* Ti6Mn3TlSn2 (Cmmm): PET-OMat-S (machine-learned potential) (remark: without LO-TO splitting) ω_max(Γ) 288 1/cm
* calcium metatantalate (C2/m, No. 12): PET-OMAD-S (machine-learned potential) (remark: without LO-TO splitting) ω_max(Γ) 844 1/cm